Simulation summary

Within HSE, the N_O–v_O pair in hafnon (HfO₄Si) (lowest-energy structure taken separately for each charge) (remark: not checked against measurements) is found to have a defect relaxation volume in charge state -1 at E_F = E_VBM of -0.5 Å3, a relaxation volume in charge state -1 with the Fermi level at the conduction band minimum of -4.5 Å3, a rate of change of the formation energy with equibiaxial tensile strain in (001), charge -1, Fermi level at the top of the valence band of -6 meV/%, a strain derivative of the defect formation energy for uniaxial stress along [100] (tensile strain positive), charge state -1, E_F at the VBM, minimum over defect orientations of -10 meV/% and a strain coefficient of the formation energy (tension positive) for uniaxial loading along [100] with free lateral relaxation, most positive over orientations, charge -1, Fermi level at E_V of 5 meV/%.